Compound, Symmetry, Method, Result
InMnCa2O5, P2_1, r2SCAN+U, calculated rate of change of the minimum vertical gap with the natural logarithm of volume -0.74 eV; logarithmic volume derivative of the magnetic moment -0.01; modulus of hydrostatic compression 89.2 GPa
AlAg12Mg3, P4/mmm, r2SCAN, dip position in the reflection spectrum 470 nm; R_min at the reflectivity dip 52 %
VTaHf2Ge2, Immm, r2SCAN, principal EFG component Vzz at the Hf site -14.3 ×10²¹ V/m²; asymmetry parameter of the electric field gradient at Hf 0.36; Hf quadrupolar coupling magnitude 1167 MHz; highest nuclear quadrupole resonance frequency of hafnium 247 MHz; principal EFG component Vzz at the Ta site -12.7 ×10²¹ V/m²; asymmetry parameter of the electric field gradient at Ta 0.26
VTi3Se6, R-3, r2SCAN, intraband plasma frequency 1.94 eV; root-mean-square Fermi velocity 2.50 ×10⁵ m/s; ρ0λ product 34.8 ×10⁻¹⁶ Ω m²; smallest principal plasma frequency 0.79 eV; Drude plasma energy (maximum over directions) 2.31 eV; ρ × λ (best axis) 25.0 ×10⁻¹⁶ Ω m²